Calculated properties

Compound, Space group, Case, Theory, Remark, Result, experiment
Bi₂Te₂Se, P2₁/m, -, r²SCAN0, -, calculated band gap 1.53 eV, Bi2Te2Se (R-3m): band gap = 0.3 eV
MnCuPtAu, Pmmm, on the lattice of MnIrPtAu, PBEsol, -, net magnetic moment 0.00 μB/atom, -
Fe₆Ir₂RhAu₃, C2/m, -, vdW-DF-cx, doubtful: it includes the strain energy of another functional's geometry, formation energy 0.14 eV/atom, -
zincblende magnesium selenide, -, -, PBEsol, without LO-TO splitting, highest zone-center phonon frequency 270 cm-1, -
Hf2ZrS3Se3, P3m1, at 2 GPa, r²SCAN+D3(BJ), -, volume 22.7 Å³/atom, -
CsK₂I₃, P3̄m1, lattice parameters set to RbK₂I₃ values, PBEsol, -, lowest optical phonon at the zone centre (negative if imaginary) 42.10 cm⁻¹; mean electronic relative permittivity 3.030; long-wavelength refractive index (mean over directions) 1.741; birefringence (extraordinary less ordinary index) 0.009, -
Sc₂O, P4/nmm, -, PBEsol, without LO-TO splitting, highest zone-center phonon frequency 427 cm-1, -
Zn₂C, P3̄m1, -, HSE06, -, calculated band gap 0.00 eV, -
Sc₂NiAg, P4/mmm, -, vdW-DF-cx, -, calculated band gap 0.00 eV, -
Ti₃CN₂, Cm, -, PET-OMAD-S (machine-learned potential), -, lowest optical phonon at the zone centre (negative if imaginary) 209.1 cm⁻¹, -
Ga₄BP₅, I4̄m2, -, PBEsol, -, elastic constant C13 66.14 GPa; elastic constant C33 165.0 GPa; elastic constant C44 74.21 GPa; Poisson's ratio (Hill average) 0.240; Vickers hardness (empirical estimate) 9.142 GPa; longitudinal speed of sound in a polycrystal 6.603 km/s, -
NbW₂TiC₄, Cmm2, -, PBEsol, -, volume 10.6 Å³/atom, -
AuGa2, C2/c, on the lattice of AuSn2, PBEsol, -, mean distance to the nearest neighbour 2.548 Å, -
LaCuAl3, I4mm, -, r2SCAN, -, lowest optical phonon at the zone centre (negative if imaginary) 109.8 cm⁻¹, -
RaP₂O₆, P3̄1m, -, r²SCAN+D4, -, volume 12.1 Å³/atom, -
BaP, P6̄2m, -, HSE06, -, calculated band gap 1.30 eV, -
Te₂SeSO₈, Cm, +3% biaxial strain parallel to (010), PBEsol, -, lowest optical phonon at the zone centre (negative if imaginary) -54.73 cm⁻¹; mean electronic relative permittivity 4.540; long-wavelength refractive index (mean over directions) 2.131, -
A15 Ta₃Sb, -, -, OFR2, -, density of states within about 0.2 eV of the Fermi level 0.399 states/eV per atom, -
SnGe₂SiS₈, P4̄, -, PBEsol, -, bulk modulus 20 GPa, -
SrPbFeNbO₆, F4̄3m, -, vdW-DF, not the ground state, net magnetic moment 0.49 μB/atom, -
Ba2RuGaO6, Fm-3m, -, r2SCAN, not the ground state, formation energy -2.24 eV/atom, -
AgPt5, P4/mmm, -, r2SCAN, -, resistivity from phonons at 300 K (in the basal plane) 13.87 μΩ cm; resistivity from phonons at 300 K (along c) 26.90 μΩ cm; electron-phonon coupling constant λ 0.553; electrons' mean free path at 300 K 5.853 nm, -
LaAg₂GeSi, I4mm, +2.4% biaxial strain parallel to (001), PBEsol, -, lowest optical phonon at the zone centre (negative if imaginary) 64.94 cm⁻¹, -
Bi2InTe4Cl, C2/m, -, PBEsol, doubtful, mean electronic relative permittivity 18.63; long-wavelength refractive index (mean over directions) 4.317, -
CaAgSI, R3̄m, -, rVV10, -, formation energy -1.35 eV/atom, -
MgHg5S3Se3, P3m1, -, MS2, doubtful: it includes the strain energy of another functional's geometry, formation energy -0.36 eV/atom, -
Pb4ZnSe2Te3, R3m, -, HISS, -, calculated smallest direct gap 1.323 eV; hole mass (harmonic mean over directions) 0.917 m_e, -
TiGeSi, Cmmm, -, rev-vdW-DF2, -, volume 15.5 Å³/atom, -
Cs₆OPo₂, P3̄m1, -, HSE06, -, calculated band gap 2.20 eV, -
W₂GeSi₃, C2, -, LDA, doubtful: it includes the strain energy of another functional's geometry, formation energy -0.18 eV/atom, -
Ti₂AlAg, P4/mmm, -, MACE-MPA-0 (machine-learned potential), without LO-TO splitting, highest zone-center phonon frequency 265 cm-1, -
InAgZn, P6̄m2, -, r2SCAN, -, density 8.246 g/cm³; mean distance to the nearest neighbour 2.770 Å; lattice constant a 4.527 Å; lattice constant c 3.268 Å; mean distance from the In site to its 14 nearest neighbours 3.109 Å, -